Simulation summary

amorphous InGaZnO4 (cooled at 270 K/ps), O atom (bonded to 2 In and 2 Zn; 3.87 Å from the defect) at interstitial H (charge +1; as a hydroxyl; nearest metals Ga at 2.3 Å, Zn at 2.5 Å, Zn at 2.7 Å, In at 2.8 Å and In at 3.5 Å); r2SCAN (remark: not checked against measurements; a learned potential made the glass; includes a lasting rearrangement of the glass; without the cell's charged background, about 0.2 eV higher per unit of positive charge; with the core hole its sign may differ); initial-state ΔBE(O 1s) vs. the O mean in the defect-free film: -0.09 eV; initial-state O 1s core-level binding energy shift relative to the same atom in the defect-free structure: 0.15 eV